First-principles data

r2SCAN run on C dopant at the fcc-Cu Σ7(111) twist GB, most stable interstitial site, solute coverage of 1 atom per 1.16 nm² (remark: this method missed its lab check) finished: segregation energy from an interstitial site in bulk Cu (negative if bound) = -0.58 eV